First-principles data

Calculations on FeMn₂B₂ (P4/mbm) with DFT-LDA (remark: doubtful: it includes the strain energy of another functional's geometry) yield a ΔEf of -0.41 eV/atom.
Calculations on a (100)-oriented surface of LiFrPo (P4/nmm) (12.9-Å-thick slab) with HSE yield an average nearest-neighbor distance ⟨dNN⟩ of 3.165 Å, an extent of the slab's atomic coordinates along the surface normal of 10.88 Å and a minimum interatomic distance of 2.834 Å.